DFT results

The reaction O-H* + Hf(MeCp)2Me(OMe) → O-Hf(MeCp)2Me* + MeOH (Hf(MeCp)2Me(OMe) = methoxo(methyl)bis(methylcyclopentadienyl)hafnium) at a full inhibitor layer of trimethoxy(propyl)silane (bound by Si(nPr)(OMe)3 + H* → SiC5H13O2* + CH4O; 2.8 per nm²) on amorphous SiO₂ with 4.1 OH per 100 Å² of surface (1.45 nm² slab cell, gas phase at 10 Pa) was studied in transition-state theory on optB88-vdW//r2SCAN+rVV10 (remark: not checked against measurements; from a constrained structure, not a true saddle; one patch of a glass that a learned potential made; the final products' energy is unknown; the slab has a lower form; with estimated vibrations), where its log10 of the net rate per site in s⁻¹, ignoring competing reactions (150 °C) equals -46.7, its log10 of the net rate per site in s⁻¹, ignoring competing reactions (250 °C) equals -38.7 and its log10 of the net rate per site in s⁻¹, ignoring competing reactions (350 °C) equals -33.3.
The reaction Hf(OiPr)4 → Hf(OiPr)3* + OiPr* (Hf(OiPr)4 = tetraisopropoxohafnium) on bare Cu(111) (1.48 nm² cell, gas at 10 Pa) was studied in transition-state theory on r2SCAN+rVV10 (remark: this method missed its lab check on sticking probabilities; the product can fall back, so it assumes a further step that takes 1 s), where its log10 of the net rate per site in s⁻¹, ignoring competing reactions (150 °C) equals -2.6, its log10 of the net rate per site in s⁻¹, ignoring competing reactions (250 °C) equals -2.1, its log10 of the net rate per site in s⁻¹, ignoring competing reactions (350 °C) equals -1.9 and its log10 of the net rate per site in s⁻¹, ignoring competing reactions (450 °C) equals -3.5.
Within transition-state theory on optB88-vdW//r2SCAN+rVV10, the reaction Mo(CO)6 → Mo(CO)5* + CO at a full inhibitor layer of 1-octanethiol (bound by OctSH + OH* → C8H17S* + H2O; 4.5 per nm²), less one molecule per cell, on amorphous Al2O3 with 7.2 OH per nm² (1.11 nm² cell, gas at 10 Pa) (remark: not checked against measurements; from a constrained structure, not a true saddle; one patch of a glass that a learned potential made; the final products' energy is unknown; the slab has a lower form; with estimated vibrations) is found to have a log10 of the net rate per site in s⁻¹, ignoring competing reactions (150 °C) of -44.8, a log10 of the net rate per site in s⁻¹, ignoring competing reactions (250 °C) of -36.3 and a log10 of the net rate per site in s⁻¹, ignoring competing reactions (350 °C) of -30.5.
The reaction Hf(NMe2)4 → HfC8H24N4(H)* (in which the surface's O-H bond parts, with what it took from the surface in brackets; Hf(NMe2)4 = tetrakis(dimethylamido)hafnium) at a full inhibitor layer of pyrrole (bound by pyrrole + OH* → C4H4N* + H2O; 3.3 per nm²), less one molecule per cell, on amorphous HfO₂ with 6.7 OH per 100 Å² of surface (1.19 nm² slab cell, gas phase at 10 Pa) was studied in transition-state theory on rev-vdW-DF2//r2SCAN+rVV10 (remark: not checked against measurements; a product has no bond to the surface, and might desorb; from a constrained structure, not a true saddle; one patch of a glass that a learned potential made; the product can fall back, so it assumes a further step that takes 1 s; with estimated vibrations), where its log10 of the net rate per site in s⁻¹, ignoring competing reactions (150 °C) equals -3.2, its log10 of the net rate per site in s⁻¹, ignoring competing reactions (250 °C) equals -6.5 and its log10 of the net rate per site in s⁻¹, ignoring competing reactions (350 °C) equals -8.8.
Within transition-state theory on optB88-vdW//r2SCAN+rVV10, the reaction Mo(CO)6 → Mo(CO)5* + CO* at a full inhibitor layer of hexanethiol (bound by HexSH → C6H13* + S* + ½ H2; 2.6 per nm²) on bare Mo(110) (1.54 nm² cell, gas at 10 Pa) (remark: not checked against measurements; from a constrained structure, not a true saddle; other bonds change too; the inhibitors move aside, over an unknown barrier; the product can fall back, so it assumes a further step that takes 1 s; the top may be a constrained point on the way into the layer; with estimated vibrations) is found to have a log10 of the net rate per site in s⁻¹, ignoring competing reactions (150 °C) of -3.9, a log10 of the net rate per site in s⁻¹, ignoring competing reactions (250 °C) of -6.0 and a log10 of the net rate per site in s⁻¹, ignoring competing reactions (350 °C) of -7.4.
Within transition-state theory on optB88-vdW//r2SCAN+rVV10, the reaction [C4H9S]* + Hf(OtBu)4 → OtBu* + [C4H9S]Hf(OtBu)3 (Hf(OtBu)4 = tetrakis(tert-butoxo)hafnium) at a full inhibitor layer of butanethiol (bound by BuSH → C4H9S* + ½ H2; 5.7 per nm²), less one molecule per cell, on clean Ru(0001) (1.57 nm² slab cell, gas phase at 10 Pa) (remark: not checked against measurements; a surface atom is drawn up, over an unknown barrier; an inhibitor lifts off the surface, over an unknown barrier; from a constrained structure, not a true saddle; the final products' energy is unknown; with estimated vibrations) is found to have a log10 of the net rate per site in s⁻¹, ignoring competing reactions (150 °C) of -65.1, a log10 of the net rate per site in s⁻¹, ignoring competing reactions (250 °C) of -53.6 and a log10 of the net rate per site in s⁻¹, ignoring competing reactions (350 °C) of -45.9.
Within transition-state theory on r2SCAN+rVV10, the reaction BuPO3H2 → C4H10O3P* + H* (by C-H scission; BuPO3H2 = butylphosphonic acid) on clean Pt(111) (1.07 nm² slab cell, gas phase at 10 Pa) (remark: this method missed its lab check on sticking probabilities; assumes that the H is carried off; its electronic state is in doubt; with estimated vibrations) is found to have a log10 of the net rate per site in s⁻¹, ignoring competing reactions (150 °C) of 3.0, a log10 of the net rate per site in s⁻¹, ignoring competing reactions (250 °C) of 4.2, a log10 of the net rate per site in s⁻¹, ignoring competing reactions (350 °C) of 3.9 and a log10 of the net rate per site in s⁻¹, ignoring competing reactions (450 °C) of 3.3.
The reaction [CO2]H* + RuO4 → [CO2]ORuO2(OH)* at a full inhibitor layer of HCOOH (bound by HCOOH + NH2* → CHO2* + NH3; 4.3 per nm²) on amorphous Si₃N₄, surface groups: 4.3 NH₂/nm² + 4.3 NH/nm² (1.16 nm² slab cell, gas phase at 10 Pa) was studied in transition-state theory on rev-vdW-DF2//r2SCAN+rVV10 (remark: not checked against measurements; its edge-sharing tetrahedra may be unusually reactive; one patch of a glass that a learned potential made; the slab has a lower form; with estimated vibrations), where its log10 of the net rate per site in s⁻¹, ignoring competing reactions (150 °C) equals -3.7, its log10 of the net rate per site in s⁻¹, ignoring competing reactions (250 °C) equals -3.1 and its log10 of the net rate per site in s⁻¹, ignoring competing reactions (350 °C) equals -2.6.
The reaction InCp → C5H4In* + H* (by C-H scission, with the H going to the surface's N; InCp = (cyclopentadienyl)indium) on bare TiN(100) (1.16 nm² cell, gas at 10 Pa) was studied in transition-state theory on optB88-vdW//r2SCAN+rVV10 (remark: r2SCAN+rVV10 missed its lab check on sticking probabilities; its electronic state is in doubt; the product can fall back, so it assumes a further step that takes 1 s; with estimated vibrations), where its log10 of the net rate per site in s⁻¹, ignoring competing reactions (150 °C) equals -16.8, its log10 of the net rate per site in s⁻¹, ignoring competing reactions (250 °C) equals -15.9, its log10 of the net rate per site in s⁻¹, ignoring competing reactions (350 °C) equals -15.3 and its log10 of the net rate per site in s⁻¹, ignoring competing reactions (450 °C) equals -14.8.
Within transition-state theory on HSE06-D3(BJ)//r2SCAN+rVV10, the reaction O-H* + MoCl5 → O-MoCl4* + HCl at a full inhibitor layer of butanethiol (bound by BuSH + OH* → C4H9S* + H2O; 3.0 per nm²) on hydroxylated monoclinic ZrO₂ (-111) surface with a bridging OH density of 4.5 nm⁻² (1.33 nm² slab cell, gas phase at 10 Pa) (remark: not checked against measurements; from a constrained structure, not a true saddle; with estimated vibrations) is found to have a log10 of the net rate per site in s⁻¹, ignoring competing reactions (250 °C) of -3.1, a log10 of the net rate per site in s⁻¹, ignoring competing reactions (400 °C) of 0.6 and a log10 of the net rate per site in s⁻¹, ignoring competing reactions (550 °C) of 2.9.
The reaction [C4H10O3P]* + MoOCl4 → Cl* + [C4H10O3P]MoOCl3* at a full inhibitor layer of butylphosphonic acid (bound by BuPO3H2 → PC4H10O3* + ½ H2; 5.4 per nm²), less one molecule per cell, on clean W(110) (1.48 nm² slab cell, gas phase at 10 Pa) was studied in transition-state theory on rev-vdW-DF2//r2SCAN+rVV10 (remark: not checked against measurements; each molecule is taken to wait as the bound ion; from a constrained structure, not a true saddle; the adsorbed precursor is ionized, so this holds only at about one per cell; the product can fall back, so it assumes a further step that takes 1 s; the reference layer relaxed to a lower form; with estimated vibrations), where its log10 of the net rate per site in s⁻¹, ignoring competing reactions (250 °C) equals -8.0, its log10 of the net rate per site in s⁻¹, ignoring competing reactions (400 °C) equals -6.6 and its log10 of the net rate per site in s⁻¹, ignoring competing reactions (550 °C) equals -5.6.
Within transition-state theory on ωB97M-V//r2SCAN+rVV10, the reaction O-[C4H12NSi]* + Ru(EtCp)2 → O-Ru(EtCp)* + [C4H12NSi]EtCp (Ru(EtCp)2 = bis(ethylcyclopentadienyl)ruthenium) at a full inhibitor layer of bis(dimethylamino)dimethylsilane (bound by SiMe2(NMe2)2 + H* → SiC4H12N* + C2H7N; 3.1 per nm²) on amorphous Ta₂O₅ with 4.7 OH per 100 Å² of surface (1.27 nm² slab cell, gas phase at 10 Pa) (remark: not checked against measurements; from a constrained structure, not a true saddle; one patch of a glass that a learned potential made; the final products' energy is unknown; the slab has a lower form; with estimated vibrations) is found to have a log10 of the net rate per site in s⁻¹, ignoring competing reactions (150 °C) of -65.9, a log10 of the net rate per site in s⁻¹, ignoring competing reactions (250 °C) of -53.7 and a log10 of the net rate per site in s⁻¹, ignoring competing reactions (350 °C) of -45.5.
Within transition-state theory on optB88-vdW//r2SCAN+rVV10, the reaction H2 → H* + H* (with one H going to the surface's N) on bare tetragonal W2N(001), of the β-Mo2N type (1.46 nm² slab cell, gas phase at 10 Pa) (remark: r2SCAN+rVV10 missed its lab check on barriers; its electronic state is in doubt; the adsorbed molecule has a nearly broken bond; the product can fall back, so it assumes a further step that takes 1 s; the slab has a lower form; with estimated vibrations) is found to have a log10 of the net rate per site in s⁻¹, ignoring competing reactions (150 °C) of -8.0, a log10 of the net rate per site in s⁻¹, ignoring competing reactions (250 °C) of -8.5, a log10 of the net rate per site in s⁻¹, ignoring competing reactions (350 °C) of -8.8 and a log10 of the net rate per site in s⁻¹, ignoring competing reactions (450 °C) of -9.0.
Within transition-state theory on HSE06-D3(BJ)//r2SCAN+rVV10, the reaction N-H* + Hf(NEtMe)4 → N-Hf(NEtMe)3* + HNEtMe (Hf(NEtMe)4 = tetrakis(ethylmethylamido)hafnium) on amorphous Si₂N₂O surface terminated with 1.7 NH₂, 3.4 OH and 3.4 NH groups per nm² (1.18 nm² slab cell, gas phase at 10 Pa) (remark: r2SCAN+rVV10 missed its lab check on sticking probabilities; crowded by its periodic images; its edge-sharing tetrahedra may be unusually reactive; one patch of a glass that a learned potential made; the slab has a lower form; with estimated vibrations) is found to have a log10 of the net rate per site in s⁻¹, ignoring competing reactions (150 °C) of 1.2, a log10 of the net rate per site in s⁻¹, ignoring competing reactions (250 °C) of -0.9, a log10 of the net rate per site in s⁻¹, ignoring competing reactions (350 °C) of -2.3 and a log10 of the net rate per site in s⁻¹, ignoring competing reactions (450 °C) of -3.3.
Within transition-state theory on ωB97M-V//r2SCAN+rVV10, the reaction Si-H* + Ru(tmm)(CO)3 → Si-Ru(CO)3(tmm·H)* (Ru(tmm)(CO)3 = tricarbonyl(trimethylenemethane)ruthenium) on Si(100)-(2×1) with two H per dimer, one on each dimer atom (1.18 nm² slab cell, gas phase at 10 Pa) (remark: r2SCAN+rVV10 missed its lab check on sticking probabilities; from a constrained structure, not a true saddle; the product can fall back, so it assumes a further step that takes 1 s; with estimated vibrations) is found to have a log10 of the net rate per site in s⁻¹, ignoring competing reactions (150 °C) of -16.2, a log10 of the net rate per site in s⁻¹, ignoring competing reactions (250 °C) of -13.0, a log10 of the net rate per site in s⁻¹, ignoring competing reactions (350 °C) of -10.7 and a log10 of the net rate per site in s⁻¹, ignoring competing reactions (450 °C) of -9.2.
Within transition-state theory on rev-vdW-DF2//r2SCAN+rVV10, the reaction O-H* + RuCpEt(CO)2 → O-Ru(C5H5)(CO)2* + C2H6 (RuCpEt(CO)2 = dicarbonyl(cyclopentadienyl)(ethyl)ruthenium) on Cu₂O(100) with 5.6 bridging OH/nm² (model of native copper oxide) (1.43 nm² slab cell, gas phase at 10 Pa) (remark: this method missed its lab check on sticking probabilities; with estimated vibrations) is found to have a log10 of the net rate per site in s⁻¹, ignoring competing reactions (150 °C) of -14.1, a log10 of the net rate per site in s⁻¹, ignoring competing reactions (250 °C) of -11.8, a log10 of the net rate per site in s⁻¹, ignoring competing reactions (350 °C) of -10.2 and a log10 of the net rate per site in s⁻¹, ignoring competing reactions (450 °C) of -9.0.